β-GaInO₃, (100) surface plane, t_film = 19.1 Å by PBE+D3(BJ) -> VBM depth below vacuum 6.71 eV
trigonal potassium hexafluorogermanate, (10-10) surface plane, t_film = 14.6 Å by RPBE -> VBM depth below vacuum 6.95 eV